Relaxed structures from a DFT study of the reaction O-H* + SiH2(NMe2)2 → O-SiH2(NMe2)* + HNMe2 (first ligand exchange) on α-cristobalite SiO2(101) with 4.9 single silanols per nm²

They can include metastable forms, forms that only their symmetry keeps from distorting, and reference structures, such as a clean host or a free molecule. Many lattices were held, and may come from another functional. Learned potentials proposed many of the starting structures, and made any amorphous part.

A slab (4 C, 30 H, 2 N, 64 O and 33 Si atoms), relaxed in r2SCAN+rVV10 with the first 40 atoms held:
133
Lattice="12.8567 0 0 -2.0524 12.6918 0 0 0 27.5" pbc="T T F"
H 7.08 2.814 6
H 3.353 5.987 6
H -0.375 9.16 6
H 8.755 12.333 6
H 1.73 0.184 6.474
H 10.859 3.357 6.474
H 7.132 6.53 6.474
H 3.405 9.703 6.474
O 5.86 1.102 7.332
O 2.133 4.275 7.332
O 11.262 7.448 7.332
O 7.535 10.621 7.332
Si 6.589 2.542 7.355
Si 2.862 5.715 7.355
Si -0.866 8.888 7.355
Si 8.264 12.061 7.355
Si 2.254 0.295 7.843
O 9.267 0.518 7.773
Si 11.383 3.467 7.843
O 5.539 3.691 7.773
Si 7.656 6.64 7.843
O 1.812 6.864 7.773
Si 3.929 9.813 7.843
O 10.941 10.037 7.773
O 0 2.816 7.898
O 9.129 5.989 7.898
O 5.402 9.162 7.898
O 1.675 12.335 7.898
Si 5.232 0.017 8.345
O 2.383 1.84 8.29
Si 1.505 3.19 8.345
O 11.512 5.013 8.29
Si 10.634 6.363 8.345
O 7.785 8.186 8.29
Si 6.907 9.536 8.345
O 4.058 11.358 8.29
O 7.806 2.577 8.414
O 4.078 5.75 8.414
O 0.351 8.923 8.414
O 9.481 12.096 8.414
Si 9.106 1.721 8.851
O 10.409 2.676 8.864
Si 5.376 4.891 8.852
O 6.68 5.847 8.867
Si 1.646 8.065 8.85
O 2.955 9.014 8.868
Si 10.784 11.239 8.854
O -0.773 12.197 8.864
O 5.262 0.667 9.816
O 1.545 3.834 9.822
O 10.668 7.008 9.821
O 6.893 10.139 9.847
O 5.171 4.309 10.347
O 1.401 7.486 10.339
O 8.926 1.16 10.355
O 10.617 10.673 10.358
O 0.09 2.154 11.217
O 9.19 5.347 11.209
O 1.811 11.636 11.22
Si 4.608 0.384 11.257
Si 0.875 3.571 11.259
Si 9.993 6.756 11.259
Si 6.274 9.931 11.328
O 5.463 8.525 11.358
O 3.549 1.563 11.589
O -0.151 4.767 11.595
O 8.986 7.967 11.601
O 5.287 11.16 11.675
Si 9.406 1.386 11.885
Si 5.648 4.496 11.883
Si 1.912 7.655 11.864
Si -1.754 10.886 11.891
O 3.374 6.989 12.015
O 10.875 0.765 12.136
O 7.132 3.899 12.101
O -0.278 10.284 12.14
O 9.532 2.954 12.266
O 5.744 6.053 12.299
O 2.069 9.21 12.271
O -1.649 12.452 12.277
O 5.762 0.439 12.378
Si 12.423 1.134 12.369
O 2.031 3.572 12.394
Si 8.667 4.316 12.35
O 11.149 6.743 12.388
Si 4.887 7.423 12.388
O 7.474 9.928 12.412
Si 1.281 10.617 12.373
Si 3.341 2.685 12.739
O 8.36 0.627 12.846
O 4.619 3.676 12.831
Si -0.392 5.878 12.75
O 0.878 6.879 12.842
Si 8.807 9.078 12.772
O 10.053 10.109 12.836
Si 5.039 12.302 12.81
O -0.216 1.844 13.827
O 8.831 5.032 13.809
O 1.54 11.316 13.826
O 5.018 8.085 13.865
H 0.69 1.802 14.168
O 3 1.957 14.158
H -0.454 4.214 14.244
O -0.732 5.135 14.16
H 9.735 5.079 14.153
H 8.436 7.44 14.235
O 8.683 8.372 14.223
H 2.45 11.275 14.16
H 3.328 1.055 14.271
O 4.734 11.689 14.26
H 7.942 11.309 14.395
H 7.338 2.304 14.568
H 4.717 7.578 14.622
H 10.108 0.26 15.024
H 5.488 11.717 14.96
H 9.797 2.706 15.222
C 7.945 11.904 15.311
C 7.122 2.279 15.644
H 6.596 9.638 15.689
H 6.276 1.604 15.799
H 6.817 3.29 15.946
H 8.813 11.606 15.915
N 6.684 11.71 16.04
C 9.433 2.697 16.261
N 8.272 1.841 16.419
H 9.189 3.733 16.535
C 6.557 10.334 16.533
H 10.249 2.357 16.903
H 5.597 10.211 17.042
Si 8.351 0.317 17.163
H 7.364 10.068 17.231
H 4.98 12.63 17.722
H 9.406 0.388 18.209

A slab (4 C, 30 H, 2 N, 64 O and 33 Si atoms), relaxed in r2SCAN+rVV10 with the first 40 atoms held:
133
Lattice="12.8567 0 0 -2.0524 12.6918 0 0 0 27.5" pbc="T T F"
H 7.08 2.814 6
H 3.353 5.987 6
H -0.375 9.16 6
H 8.755 12.333 6
H 1.73 0.184 6.474
H 10.859 3.357 6.474
H 7.132 6.53 6.474
H 3.405 9.703 6.474
O 5.86 1.102 7.332
O 2.133 4.275 7.332
O 11.262 7.448 7.332
O 7.535 10.621 7.332
Si 6.589 2.542 7.355
Si 2.862 5.715 7.355
Si -0.866 8.888 7.355
Si 8.264 12.061 7.355
Si 2.254 0.294 7.843
O 9.266 0.518 7.774
Si 11.383 3.467 7.843
O 5.539 3.691 7.774
Si 7.656 6.64 7.843
O 1.812 6.864 7.774
Si 3.929 9.813 7.843
O 10.942 10.037 7.774
O 0 2.816 7.898
O 9.129 5.989 7.898
O 5.402 9.162 7.898
O 1.675 12.335 7.898
Si 5.232 0.017 8.345
O 2.383 1.84 8.29
Si 1.505 3.19 8.345
O 11.512 5.013 8.29
Si 10.634 6.363 8.345
O 7.785 8.186 8.29
Si 6.907 9.536 8.345
O 4.058 11.358 8.29
O 7.806 2.577 8.414
O 4.078 5.75 8.414
O 0.351 8.923 8.414
O 9.48 12.096 8.414
Si 9.107 1.72 8.854
O 10.41 2.676 8.865
Si 5.377 4.891 8.855
O 6.68 5.847 8.866
Si 1.649 8.067 8.851
O 2.956 9.017 8.868
Si 10.778 11.238 8.851
O -0.773 12.191 8.868
O 5.264 0.637 9.831
O 1.546 3.839 9.821
O 10.669 7.008 9.822
O 6.912 10.157 9.838
O 1.423 7.503 10.348
O 10.558 10.666 10.346
O 8.929 1.156 10.357
O 5.184 4.313 10.353
O 0.135 2.112 11.193
O 9.197 5.334 11.206
Si 4.618 0.379 11.282
Si 0.883 3.548 11.256
Si 9.994 6.744 11.257
O 5.485 8.516 11.314
Si 6.275 9.931 11.304
O 1.795 11.646 11.282
O 3.582 1.581 11.597
O -0.174 4.72 11.604
O 8.983 7.95 11.606
O 5.278 11.151 11.656
Si 9.424 1.373 11.885
Si 5.66 4.513 11.89
Si 1.918 7.668 11.879
Si 11.076 10.845 11.869
O -0.314 10.204 12.045
O 10.899 0.76 12.118
O 7.14 3.91 12.121
O 3.389 7.038 12.058
O 9.538 2.941 12.265
O 5.768 6.076 12.279
O 2.024 9.212 12.343
O -1.647 12.405 12.276
O 5.782 0.431 12.399
Si 12.451 1.106 12.351
O 2.034 3.572 12.393
Si 8.682 4.306 12.357
O 11.154 6.733 12.387
Si 4.913 7.444 12.393
O 7.457 9.932 12.412
Si 1.214 10.618 12.399
Si 3.356 2.702 12.744
Si -0.393 5.854 12.74
O 8.39 0.598 12.849
O 4.621 3.706 12.837
O 0.888 6.838 12.819
Si 8.775 9.064 12.766
O 10.045 10.067 12.846
Si 5.068 12.294 12.795
O -0.17 1.83 13.798
O 8.894 5.026 13.809
O 1.403 11.346 13.83
O 4.976 8.061 13.893
H 0.749 1.818 14.11
O 3.007 1.957 14.155
H 9.795 4.981 14.161
O -0.733 5.147 14.169
H 8.649 7.38 14.228
O 8.517 8.337 14.197
H 5.827 8.376 14.219
H 3.363 1.063 14.261
H -0.415 4.243 14.292
O 4.897 11.653 14.273
H 4.034 11.26 14.447
H 0.719 8.262 14.712
H 1.203 10.808 14.687
H 10.883 11.715 15.005
H -0.743 9.037 15.347
H 2.923 9.157 15.293
C 0.274 8.723 15.597
H 1.313 0.113 15.666
C -1.616 12.203 15.924
N 1.071 9.887 16.009
C 2.477 9.524 16.225
H 12.503 0.191 16.267
H 0.223 7.956 16.383
H 10.03 9.852 16.517
H 3.041 10.401 16.561
H 2.59 8.735 16.981
N -1.279 11.238 16.954
Si 0.334 10.845 17.292
C 10.45 10.418 17.362
H 1.182 12.059 17.362
H 9.648 11.046 17.771
H 10.752 9.708 18.135
H 0.361 10.069 18.56

A slab (2 C, 23 H, 1 N, 64 O and 33 Si atoms), relaxed in r2SCAN+rVV10 with the first 40 atoms held:
123
Lattice="12.8567 0 0 -2.0524 12.6918 0 0 0 27.5" pbc="T T F"
H 7.08 2.814 6
H 3.353 5.987 6
H -0.375 9.16 6
H 8.755 12.333 6
H 1.73 0.184 6.474
H 10.859 3.357 6.474
H 7.132 6.53 6.474
H 3.405 9.703 6.474
O 5.86 1.102 7.332
O 2.133 4.275 7.332
O 11.262 7.448 7.332
O 7.535 10.621 7.332
Si 6.589 2.542 7.355
Si 2.862 5.715 7.355
Si -0.866 8.888 7.355
Si 8.264 12.061 7.355
Si 2.254 0.295 7.843
O 9.267 0.518 7.773
Si 11.383 3.467 7.843
O 5.539 3.691 7.773
Si 7.656 6.64 7.843
O 1.812 6.864 7.773
Si 3.929 9.813 7.843
O 10.941 10.037 7.773
O 0 2.816 7.898
O 9.129 5.989 7.898
O 5.402 9.162 7.898
O 1.675 12.335 7.898
Si 5.232 0.017 8.345
O 2.383 1.84 8.29
Si 1.505 3.19 8.345
O 11.512 5.013 8.29
Si 10.634 6.363 8.345
O 7.785 8.186 8.29
Si 6.907 9.536 8.345
O 4.058 11.358 8.29
O 7.806 2.577 8.414
O 4.078 5.75 8.414
O 0.351 8.923 8.414
O 9.481 12.096 8.414
Si 9.107 1.722 8.848
O 10.409 2.678 8.865
Si 5.377 4.889 8.854
O 6.679 5.846 8.867
Si 1.651 8.068 8.862
O 2.958 9.018 8.865
Si 10.775 11.238 8.85
O -0.773 12.188 8.868
O 5.286 0.648 9.825
O 1.538 3.828 9.825
O 10.668 7.005 9.822
O 6.899 10.164 9.834
O 8.929 1.149 10.348
O 5.178 4.284 10.341
O 10.519 10.67 10.34
O 1.463 7.545 10.384
O 0.088 2.145 11.227
O 9.172 5.35 11.206
O 1.778 11.635 11.192
Si 4.596 0.369 11.252
Si 0.874 3.564 11.266
Si 9.982 6.754 11.254
O 5.485 8.509 11.306
Si 6.265 9.929 11.298
O 3.556 1.568 11.556
O -0.143 4.772 11.605
O 8.974 7.967 11.589
O 5.258 11.139 11.664
Si 9.409 1.385 11.876
Si 5.645 4.483 11.88
Si 1.914 7.732 11.934
Si 11.047 10.852 11.859
O -0.336 10.221 11.983
O 10.87 0.759 12.143
O 7.131 3.898 12.124
O 9.537 2.953 12.242
O 5.736 6.049 12.244
O 3.384 7.118 12.178
O -1.674 12.413 12.263
O 5.735 0.403 12.404
Si 12.424 1.112 12.371
O 2.032 3.561 12.397
Si 8.67 4.311 12.352
O 11.132 6.743 12.392
Si 4.944 7.445 12.413
O 2.007 9.282 12.396
O 7.451 9.961 12.396
Si 1.17 10.671 12.358
Si 3.343 2.666 12.73
Si -0.395 5.892 12.749
O 8.339 0.636 12.824
O 4.614 3.665 12.829
Si 8.755 9.076 12.751
O 10.035 10.061 12.847
Si 5.044 12.297 12.772
O 0.859 6.907 12.852
O 1.225 11.507 13.74
O -0.193 1.806 13.83
O 8.889 5.013 13.811
O 5.177 8.037 13.906
H 3.172 0.91 14.077
O 3.024 1.871 14.119
H 0.72 1.77 14.154
H 9.796 4.972 14.151
O -0.743 5.155 14.162
H 6.093 8.194 14.177
O 8.411 8.333 14.159
O 4.876 11.631 14.234
H -0.411 4.256 14.28
H 8.701 7.417 14.257
H 1.876 11.285 14.495
H 3.615 9.251 15.088
H 1.925 9.098 15.595
Si 4.222 11.938 15.694
H 5.89 0.668 15.832
C 2.888 9.561 15.84
N 2.743 11.025 15.843
H 0.807 11.036 16.658
H 5.211 11.533 16.719
H 3.211 9.186 16.82
H 1.69 12.563 16.833
C 1.789 11.475 16.863
H 2.093 11.175 17.875

A slab (2 C, 23 H, 1 N, 64 O and 33 Si atoms), relaxed in r2SCAN+rVV10 with the first 40 atoms held:
123
Lattice="12.8567 0 0 -2.0524 12.6918 0 0 0 27.5" pbc="T T F"
H 7.08 2.814 6
H 3.353 5.987 6
H -0.375 9.16 6
H 8.755 12.333 6
H 1.73 0.184 6.474
H 10.859 3.357 6.474
H 7.132 6.53 6.474
H 3.405 9.703 6.474
O 5.86 1.102 7.332
O 2.133 4.275 7.332
O 11.262 7.448 7.332
O 7.535 10.621 7.332
Si 6.589 2.542 7.355
Si 2.862 5.715 7.355
Si -0.866 8.888 7.355
Si 8.264 12.061 7.355
Si 2.254 0.295 7.843
O 9.267 0.518 7.773
Si 11.383 3.467 7.843
O 5.539 3.691 7.773
Si 7.656 6.64 7.843
O 1.812 6.864 7.773
Si 3.929 9.813 7.843
O 10.941 10.037 7.773
O 0 2.816 7.898
O 9.129 5.989 7.898
O 5.402 9.162 7.898
O 1.675 12.335 7.898
Si 5.232 0.017 8.345
O 2.383 1.84 8.29
Si 1.505 3.19 8.345
O 11.512 5.013 8.29
Si 10.634 6.363 8.345
O 7.785 8.186 8.29
Si 6.907 9.536 8.345
O 4.058 11.358 8.29
O 7.806 2.577 8.414
O 4.078 5.75 8.414
O 0.351 8.923 8.414
O 9.481 12.096 8.414
Si 9.109 1.72 8.853
O 10.408 2.678 8.864
Si 5.377 4.892 8.858
O 6.681 5.846 8.865
Si 1.65 8.066 8.855
O 2.955 9.02 8.867
Si 10.776 11.238 8.85
O -0.773 12.188 8.868
O 5.24 0.635 9.842
O 1.523 3.851 9.809
O 10.668 7.008 9.822
O 6.939 10.172 9.824
O 10.533 10.663 10.34
O 8.945 1.149 10.356
O 5.184 4.329 10.363
O 1.45 7.504 10.358
O 0.132 2.135 11.228
O 9.201 5.334 11.212
O 5.478 8.498 11.227
Si 4.602 0.392 11.306
Si 0.871 3.579 11.251
Si 9.988 6.749 11.255
Si 6.265 9.917 11.261
O 1.75 11.671 11.281
O -0.183 4.757 11.593
O 8.965 7.951 11.588
O 5.248 11.126 11.588
O 3.593 1.6 11.667
Si 9.419 1.368 11.892
Si 5.658 4.529 11.902
Si 1.917 7.689 11.899
Si 11.039 10.842 11.866
O -0.349 10.193 12.024
O 7.138 3.929 12.135
O 3.398 7.094 12.127
O 10.896 0.776 12.16
O 9.52 2.935 12.272
O 2.051 3.645 12.347
O 5.769 6.094 12.296
O 2.017 9.246 12.326
O -1.667 12.399 12.271
O 5.775 0.386 12.423
Si 12.455 1.115 12.381
Si 8.683 4.31 12.366
O 11.141 6.758 12.391
Si 4.941 7.478 12.374
O 7.421 9.932 12.392
Si 1.168 10.619 12.366
Si -0.401 5.881 12.74
Si 8.736 9.061 12.748
O 8.362 0.581 12.824
Si 3.334 2.755 12.781
O 0.875 6.872 12.832
O 10.008 10.058 12.84
Si 5.069 12.237 12.757
O 4.628 3.73 12.861
O -0.127 1.811 13.832
O 8.912 5.024 13.818
O 5.139 8.2 13.826
O 1.292 11.32 13.81
H 0.813 1.864 14.087
O 2.872 2.138 14.198
H 9.819 4.977 14.157
O -0.753 5.154 14.157
H 6.043 8.195 14.172
O 8.394 8.319 14.157
H 4.854 10.547 14.206
O 4.92 11.511 14.2
H -0.401 4.265 14.293
H 8.698 7.408 14.258
H 3.285 1.365 14.683
Si 1.419 11.347 15.435
H 5.77 0.278 15.593
H 2.574 10.513 15.83
N 3.691 0.291 15.977
H 0.149 10.86 16.016
H 5.108 1.85 16.093
C 5.054 0.767 16.254
H 1.707 0.532 16.662
C 2.718 0.853 16.922
H 2.751 1.946 16.872
H 5.346 0.561 17.292
H 2.927 0.549 17.956

A slab (2 C, 23 H, 1 N, 64 O and 33 Si atoms), relaxed in r2SCAN+rVV10 with the first 40 atoms held:
123
Lattice="12.8567 0 0 -2.0524 12.6918 0 0 0 27.5" pbc="T T F"
H 7.08 2.814 6
H 3.353 5.987 6
H -0.375 9.16 6
H 8.755 12.333 6
H 1.73 0.184 6.474
H 10.859 3.357 6.474
H 7.132 6.53 6.474
H 3.405 9.703 6.474
O 5.86 1.102 7.332
O 2.133 4.275 7.332
O 11.262 7.448 7.332
O 7.535 10.621 7.332
Si 6.589 2.542 7.355
Si 2.862 5.715 7.355
Si -0.866 8.888 7.355
Si 8.264 12.061 7.355
Si 2.254 0.295 7.843
O 9.267 0.518 7.773
Si 11.383 3.467 7.843
O 5.539 3.691 7.773
Si 7.656 6.64 7.843
O 1.812 6.864 7.773
Si 3.929 9.813 7.843
O 10.941 10.037 7.773
O 0 2.816 7.898
O 9.129 5.989 7.898
O 5.402 9.162 7.898
O 1.675 12.335 7.898
Si 5.232 0.017 8.345
O 2.383 1.84 8.29
Si 1.505 3.19 8.345
O 11.512 5.013 8.29
Si 10.634 6.363 8.345
O 7.785 8.186 8.29
Si 6.907 9.536 8.345
O 4.058 11.358 8.29
O 7.806 2.577 8.414
O 4.078 5.75 8.414
O 0.351 8.923 8.414
O 9.481 12.096 8.414
Si 10.776 11.238 8.85
Si 9.11 1.721 8.853
O 10.409 2.679 8.865
Si 5.377 4.892 8.859
O 6.681 5.846 8.866
Si 1.65 8.064 8.853
O 2.953 9.021 8.867
O -0.772 12.187 8.868
O 5.228 0.628 9.848
O 1.522 3.861 9.803
O 10.672 7.01 9.821
O 6.946 10.172 9.823
O 10.531 10.668 10.341
O 8.95 1.152 10.357
O 5.185 4.329 10.365
O 1.45 7.487 10.351
O 0.16 2.129 11.228
Si 0.881 3.582 11.248
O 9.209 5.332 11.209
O 5.478 8.499 11.22
Si 4.612 0.391 11.325
Si 9.994 6.748 11.254
Si 6.268 9.915 11.258
O 1.756 11.672 11.316
O -0.187 4.746 11.596
O 8.971 7.949 11.589
O 5.257 11.128 11.581
O 3.603 1.594 11.709
Si 9.432 1.369 11.891
Si 5.665 4.53 11.903
Si 1.922 7.672 11.889
Si 11.038 10.84 11.866
O -0.354 10.181 12.022
O 7.145 3.927 12.129
O 3.404 7.079 12.116
O 10.913 0.782 12.153
O 9.528 2.936 12.275
O 2.071 3.669 12.328
O 5.782 6.097 12.29
O 2.022 9.231 12.301
O -1.657 12.395 12.279
O 5.794 0.381 12.431
Si 12.472 1.117 12.382
Si 8.689 4.31 12.363
O 11.148 6.757 12.39
Si 4.944 7.474 12.366
O 7.421 9.924 12.392
Si 1.167 10.595 12.368
Si -0.398 5.874 12.741
Si 8.738 9.057 12.749
O 8.382 0.576 12.825
Si 3.338 2.772 12.8
O 0.882 6.861 12.83
O 10.007 10.059 12.842
Si 5.089 12.232 12.761
O 4.639 3.738 12.871
O -0.115 1.818 13.831
O 8.914 5.029 13.814
O 5.136 8.199 13.818
O 1.293 11.234 13.845
H 0.827 1.908 14.073
O 2.84 2.2 14.221
H 9.82 4.982 14.155
O -0.752 5.153 14.16
H 8.69 7.393 14.245
H 6.037 8.191 14.171
O 8.404 8.312 14.159
H 4.865 10.53 14.185
O 4.966 11.49 14.197
H -0.405 4.262 14.296
H 3.154 1.396 14.745
H -0.832 11.619 15.231
Si 0.635 11.447 15.317
H 3.266 12.448 15.426
N 3.328 0.245 15.944
C 4.771 0.275 16.214
H 5.117 1.314 16.243
H 0.996 10.288 16.168
H 1.493 0.878 16.774
C 2.56 0.896 17.01
H 2.872 1.942 17.093
H 2.961 12.498 17.177
H 2.714 0.414 17.985

A slab (2 C, 23 H, 1 N, 64 O and 33 Si atoms), relaxed in r2SCAN+rVV10 with the first 40 atoms held:
123
Lattice="12.8567 0 0 -2.0524 12.6918 0 0 0 27.5" pbc="T T F"
H 7.08 2.814 6
H 3.353 5.987 6
H -0.375 9.16 6
H 8.755 12.333 6
H 1.73 0.184 6.474
H 10.859 3.357 6.474
H 7.132 6.53 6.474
H 3.405 9.703 6.474
O 5.86 1.102 7.332
O 2.133 4.275 7.332
O 11.262 7.448 7.332
O 7.535 10.621 7.332
Si 6.589 2.542 7.355
Si 2.862 5.715 7.355
Si -0.866 8.888 7.355
Si 8.264 12.061 7.355
Si 2.254 0.294 7.843
O 9.266 0.518 7.774
Si 11.383 3.467 7.843
O 5.539 3.691 7.774
Si 7.656 6.64 7.843
O 1.812 6.864 7.774
Si 3.929 9.813 7.843
O 10.942 10.037 7.774
O 0 2.816 7.898
O 9.129 5.989 7.898
O 5.402 9.162 7.898
O 1.675 12.335 7.898
Si 5.232 0.017 8.345
O 2.383 1.84 8.29
Si 1.505 3.19 8.345
O 11.512 5.013 8.29
Si 10.634 6.363 8.345
O 7.785 8.186 8.29
Si 6.907 9.536 8.345
O 4.058 11.358 8.29
O 7.806 2.577 8.414
O 4.078 5.75 8.414
O 0.351 8.923 8.414
O 9.48 12.096 8.414
Si 9.107 1.721 8.849
O 10.409 2.677 8.865
Si 5.377 4.889 8.854
O 6.679 5.847 8.867
Si 1.652 8.069 8.862
O 2.958 9.019 8.866
Si 10.775 11.238 8.851
O -0.774 12.188 8.868
O 5.285 0.648 9.826
O 1.537 3.828 9.826
O 10.665 7.006 9.823
O 6.904 10.167 9.832
O 8.928 1.149 10.349
O 5.178 4.282 10.34
O 10.522 10.669 10.34
O 1.464 7.543 10.383
O 0.083 2.152 11.23
O 9.172 5.353 11.212
O 1.769 11.643 11.193
Si 4.595 0.373 11.253
Si 0.872 3.568 11.267
Si 9.98 6.757 11.256
O 5.481 8.513 11.3
Si 6.262 9.933 11.293
O 3.559 1.576 11.556
O -0.141 4.779 11.605
O 8.972 7.969 11.594
O 5.255 11.145 11.647
Si 9.406 1.384 11.878
Si 5.645 4.486 11.879
Si 1.916 7.735 11.932
Si 11.046 10.855 11.86
O -0.338 10.223 11.992
O 10.868 0.758 12.146
O 7.13 3.9 12.126
O 9.533 2.952 12.243
O 5.739 6.054 12.235
O 3.386 7.121 12.181
O -1.674 12.417 12.259
O 5.732 0.4 12.407
Si 12.421 1.115 12.372
O 2.03 3.564 12.398
Si 8.669 4.311 12.355
O 11.133 6.749 12.392
Si 4.947 7.449 12.408
O 2.01 9.287 12.388
O 7.446 9.965 12.394
Si 1.17 10.673 12.359
Si 3.343 2.672 12.731
Si -0.394 5.898 12.749
O 8.336 0.633 12.825
O 4.612 3.675 12.83
Si 8.75 9.083 12.752
O 10.03 10.068 12.847
Si 5.042 12.292 12.767
O 0.86 6.914 12.852
O 1.234 11.504 13.745
O -0.194 1.803 13.834
O 8.888 5.009 13.816
O 5.187 8.04 13.901
H 3.181 0.918 14.084
O 3.026 1.878 14.12
H 0.719 1.768 14.156
H 9.795 4.969 14.155
O -0.742 5.164 14.163
H 6.103 8.199 14.168
O 8.4 8.347 14.163
O 4.882 11.601 14.217
H -0.399 4.27 14.289
H 8.704 7.437 14.273
H 1.889 11.272 14.491
H 3.563 9.174 15.032
H 1.859 9.08 15.51
Si 4.275 11.812 15.711
C 2.837 9.49 15.782
N 2.758 10.959 15.833
H 6.017 0.543 15.973
H 0.818 11.03 16.636
H 5.267 11.278 16.671
H 3.13 9.071 16.754
C 1.817 11.414 16.863
H 1.77 12.505 16.876
H 2.099 11.061 17.864

A slab (4 C, 30 H, 2 N, 64 O and 33 Si atoms), relaxed in r2SCAN+rVV10 with the first 40 atoms held:
133
Lattice="12.8567 0 0 -2.0524 12.6918 0 0 0 27.5" pbc="T T F"
H 7.08 2.814 6
H 3.353 5.987 6
H -0.375 9.16 6
H 8.755 12.333 6
H 1.73 0.184 6.474
H 10.859 3.357 6.474
H 7.132 6.53 6.474
H 3.405 9.703 6.474
O 5.86 1.102 7.332
O 2.133 4.275 7.332
O 11.262 7.448 7.332
O 7.535 10.621 7.332
Si 6.589 2.542 7.355
Si 2.862 5.715 7.355
Si -0.866 8.888 7.355
Si 8.264 12.061 7.355
Si 2.254 0.295 7.843
O 9.267 0.518 7.773
Si 11.383 3.467 7.843
O 5.539 3.691 7.773
Si 7.656 6.64 7.843
O 1.812 6.864 7.773
Si 3.929 9.813 7.843
O 10.941 10.037 7.773
O 0 2.816 7.898
O 9.129 5.989 7.898
O 5.402 9.162 7.898
O 1.675 12.335 7.898
Si 5.232 0.017 8.345
O 2.383 1.84 8.29
Si 1.505 3.19 8.345
O 11.512 5.013 8.29
Si 10.634 6.363 8.345
O 7.785 8.186 8.29
Si 6.907 9.536 8.345
O 4.058 11.358 8.29
O 7.806 2.577 8.414
O 4.078 5.75 8.414
O 0.351 8.923 8.414
O 9.481 12.096 8.414
Si 9.106 1.72 8.854
O 10.409 2.674 8.867
Si 5.376 4.894 8.859
O 6.683 5.845 8.868
Si 1.646 8.065 8.851
O 2.955 9.014 8.869
Si 10.783 11.24 8.851
O -0.773 12.196 8.866
O 5.266 0.65 9.826
O 1.537 3.826 9.826
O 10.648 7 9.827
O 6.944 10.148 9.835
O 1.39 7.499 10.342
O 8.915 1.148 10.355
O 5.167 4.357 10.372
O 10.604 10.671 10.353
O 0.056 2.158 11.218
O 9.205 5.323 11.242
O 1.769 11.638 11.215
Si 4.602 0.368 11.264
Si 0.86 3.566 11.261
Si 9.984 6.746 11.272
O 5.466 8.491 11.263
Si 6.271 9.901 11.277
O 3.571 1.568 11.601
O -0.157 4.77 11.601
O 8.965 7.949 11.619
O 5.253 11.119 11.576
Si 9.374 1.346 11.896
Si 5.627 4.536 11.918
Si 1.905 7.665 11.867
Si 11.076 10.886 11.888
O 3.373 7.02 12.002
O 7.106 3.928 12.129
O -0.312 10.272 12.148
O 10.853 0.752 12.157
O 9.468 2.91 12.298
O 2.053 9.223 12.285
O -1.666 12.453 12.271
O 5.749 0.368 12.4
Si 12.402 1.133 12.37
O 2.012 3.551 12.398
Si 8.65 4.302 12.38
O 5.722 6.084 12.378
O 11.15 6.755 12.392
Si 4.881 7.465 12.382
O 7.423 9.902 12.412
Si 1.244 10.62 12.371
Si 3.336 2.687 12.748
O 8.34 0.536 12.841
O 4.597 3.696 12.847
Si -0.394 5.886 12.754
O 0.878 6.883 12.844
Si 8.776 9.079 12.772
O 10.012 10.12 12.828
Si 5.028 12.201 12.769
O -0.23 1.839 13.829
O 8.824 4.998 13.842
O 1.495 11.33 13.822
O 5.012 8.133 13.854
H 4.837 9.081 13.949
O 4.759 11.417 14.149
H 3.29 1.024 14.24
H 0.682 1.811 14.156
O 3.002 1.943 14.162
O -0.738 5.147 14.164
H 9.733 5.117 14.153
O 8.669 8.413 14.243
H 2.404 11.276 14.154
H -0.452 4.228 14.252
H 8.216 7.565 14.308
H 7.13 2.227 14.396
H 7.866 10.968 14.785
H 5.419 11.542 14.968
H 9.883 0.022 15.069
H 9.61 2.528 15.126
C 6.891 2.249 15.467
C 7.727 11.738 15.547
H 6.003 1.632 15.626
H 6.638 3.284 15.73
H 6.39 9.502 16.04
C 9.205 2.567 16.148
N 6.386 11.605 16.138
N 7.998 1.771 16.28
H 8.517 11.62 16.302
H 8.999 3.619 16.381
H 9.977 2.207 16.833
C 6.222 10.292 16.779
Si 7.965 0.304 17.126
H 5.207 10.193 17.172
H 6.936 10.145 17.601
H 4.536 12.681 17.569
H 8.928 0.384 18.255
